compound & case & theory & remark & result \\
\hline
clean Cu(111) & Hf(NO3)4 adsorbed on a full inhibitor layer of aniline (bound by aniline → C6H6N* + ½ H2; 5.4 per nm²), 1.48 nm² cell, gas at 10 Pa & transition-state theory on rev-vdW-DF2//r2SCAN+rVV10 & not checked against measurements; with estimated vibrations & log10 of the equilibrium fractional coverage by the intact molecule, ignoring reactions (250 °C) -10.2 \\
decomposition of the HI adsorbate to H and I adatoms on mixed N/Ti-terminated TiN(100) & - & harmonic transition-state theory on r2SCAN+rVV10//rev-vdW-DF2 & the same calculation in rev-vdW-DF2 missed its lab check on barriers; the saddle is mainly another motion than the bond's breaking & log10 of the backward rate constant in s⁻¹ (300 °C, per site at unit coverages) -0.6; log10 of the reaction probability per collision from the gas (300 °C) 0.0 \\